| Compound | Symmetry | Functional | Remark | Result |
|---|---|---|---|---|
| Ca₃IrIn₃Ge₂ | No. 189 | r²SCAN | - | wavelength (dip in reflectance) 420 nm; reflectance (dip in reflectance) 43 % |
| K₂Hg₂NiBr₈ | No. 2 | r2SCAN+U+rVV10 | - | mean spins with what they induce (Ni) 2 μB |
| Sc₃In₂ | No. 166 | r²SCAN | - | wavelength (dip in reflectance) 660 nm; reflectance (dip in reflectance) 46 % |
| ZnZr₄N₂S | No. 187 | r²SCAN | - | width of hyperbolic range 0.00 eV; mean interband ε2 from 800 to 2500 nm 44 |
| Rb₂(SH)I | No. 11 | r2SCAN+rVV10 | - | electrons per atom (filled shells, Rb 4p) 6.0; band centre from the valence band top (filled shells, Rb 4p) -9.72 eV; electrons per atom (filled shells, H 1s) 0.9; band centre from the valence band top (filled shells, H 1s) -7.31 eV; electrons per atom (filled shells, S 3p) 5.0; band centre from the valence band top (filled shells, S 3p) -0.92 eV |
| ReTeSeCl4 | I-4 | r2SCAN+rVV10 | - | field gradient Vzz (Se) -9.21 ×10²¹ V/m²; field gradient's asymmetry (Se) 0.32 |
| Fe₄RhPt | No. 65 | r²SCAN | - | states at Fermi level with spin-orbit coupling 0.68 per eV per atom; cohesive energy with spin-orbit coupling 5.01 eV/atom |
| Sc5Ga4 | C2/m | r²SCAN | - | interband ε2 (3 eV) 9.9; interband ε2 (5 eV) 11 |
| LaRhCuGaSn | No. 129 | r²SCAN | - | electrons per atom (filled shells, La 5d) 2.1; band centre from the Fermi level (filled shells, La 5d) -2.35 eV; electrons per atom (filled shells, La 4f) 0.2; band centre from the Fermi level (filled shells, La 4f) -1.64 eV; electrons per atom (filled shells, Rh 4d) 8.5; band centre from the Fermi level (filled shells, Rh 4d) -2.44 eV |
| Sc₂Pt₉Ga | No. 123 | r²SCAN | - | colour CIELAB (L*) 82; colour CIELAB (a*) -1; colour CIELAB (b*) -3; colour CIELAB (C*) 3 |
| 6H-Ba₃GdRu₂O₉ | - | r²SCAN | - | nearest neighbours (Ru–O) 1.93 Å; nearest neighbours (Gd–O) 2.24 Å; nearest neighbours (Ba–O) 2.84 Å |
| Ba₃AlN₃ | No. 176 | r²SCAN | - | mean Bader charge (Ba) 1.34 e; mean Bader charge (Al) 2.26 e; mean Bader charge (N) -2.09 e |
| Co₅Pt | No. 65 | r²SCAN | metallic, and in good metals electrons carry most of the heat | bulk over shear modulus 1.99; longitudinal sound speed 5.51 km/s; transverse sound speed 3.02 km/s; mean sound speed 3.37 km/s; Debye temperature 441 K; minimum lattice thermal conductivity 1.2 W/(m K) |
| MgNiAl₂ | No. 63 | r²SCAN | - | bulk modulus 94 GPa |
| Cs₄YNp₃S₈ | No. 166 | r2SCAN+rVV10 | - | effective density of valence states at 300 K 6.4e+19 per cm³; distance to the next valence band of its spin 0.00 eV; distance to the valence top of the other spin 2.18 eV |
| Co₈Rh₂Pt | No. 12 | r²SCAN | - | states at Fermi level with spin-orbit coupling 0.79 per eV per atom; cohesive energy with spin-orbit coupling 4.80 eV/atom |